{"formula": "tetragonal AgCu2PTe4", "sg": "I-42m", "case": "(001) surface plane", "xc": "r2SCAN+rVV10", "surface energy [J/m²]": 0.49}
{"formula": "monoclinic Zr3Sn4Sb2", "sg": "C2", "xc": "r²SCAN", "resistivity times mean free path [10⁻¹⁶ Ω m²]": 24.8, "resistivity times mean free path, along the best axis [10⁻¹⁶ Ω m²]": 22.9, "resistivity times mean free path, along the worst axis [10⁻¹⁶ Ω m²]": 27.4, "spin polarisation of the current, negative for the minority spin [%]": 0.00}
{"formula": "monoclinic BaZn(SeO3)2", "sg": "P2_1/c", "xc": "r²SCAN", "remark": "with most of the surface rearranged", "elongation of the equilibrium shape": 1.1, "flatness of the equilibrium shape": 1.04, "share of the equilibrium shape on its main form of face [%]": 34, "mean surface energy of the equilibrium shape [J/m²]": 0.41, "formation energy of a 5 nm particle [eV per atom]": -1.575, "sphericity of the equilibrium shape": 0.907}
{"formula": "Ge64N", "sg": "Cm", "case": "no spin", "xc": "r²SCAN", "volume [Å³ per atom]": 22.7}
{"formula": "orthorhombic Ag2SbTe3", "sg": "Immm", "xc": "r2SCAN+rVV10", "magnetic moment [μB per atom]": 0.00}
{"formula": "orthorhombic Ca2PbO4", "sg": "Pbam", "xc": "r²SCAN", "formation energy [eV per atom]": -2.36}
{"formula": "trigonal Mo2Te3Se", "sg": "P3m1", "xc": "HSE06+D3", "computed band gap [eV]": 0.77}
{"formula": "monoclinic LaSm3O6", "sg": "Cm", "xc": "r²SCAN", "volume [Å³ per atom]": 15.5}
{"formula": "tetragonal Mg2Pt", "sg": "I4/mcm", "xc": "r²SCAN", "magnetic moment [μB per atom]": 0.00}
{"formula": "β-MgPd3", "case": "(111) surface plane", "xc": "RPBE", "adsorption energy of O by RPBE [eV]": 1.01, "adsorption energy of CO by RPBE [eV]": -1.61, "adsorption energy of O less that of CO by RPBE [eV]": 2.616}
{"formula": "orthorhombic La3InTe2", "sg": "Immm", "xc": "r2SCAN+rVV10", "formation energy [eV per atom]": -1.43}
{"formula": "Mg2Ti3O8", "sg": "P63mc", "xc": "a fit to the RPA's screening (on r2SCAN's bands)", "inverse range of the screening [Å⁻¹]": 1.40}